r2SCAN predicts that Hf3Rh2In3 (P-62m, #189) has a ΔE_f of -0.6 eV atom⁻¹.
r2SCAN+rVV10 gives Hg3TeSe2 (Cc) a ΔE_f of -0.2 eV atom⁻¹.
r2SCAN+U+rVV10 gives MoBr3 (P6_3/mcm, #193) a ΔE_f of -0.9 eV atom⁻¹. Experiment gives MoBr3 (phase not stated) a formation enthalpy of -283.7 kJ/mol, or -0.7351 eV/atom (298.15 K, equilibrium measurements).
r2SCAN+rVV10 gives Al5Sb3Te3 (Pmm2, #25) a ΔE_f of -0.4 eV atom⁻¹.
r2SCAN+rVV10 predicts that Ca3SnTe4 (P4/mmm, #123) has a ΔE_f of -1.5 eV atom⁻¹.
r2SCAN+rVV10 predicts that ordered CaTe0.8Se0.2 (Immm, #71) has a ΔE_f of -2.0 eV atom⁻¹.
r2SCAN+rVV10 gives TaI2Cl2 (Immm, #71) a ΔE_f of -1.1 eV atom⁻¹.
r2SCAN gives Th2O(PO4)2 (Cmce, #64) a ΔE_f of -3.3 eV atom⁻¹.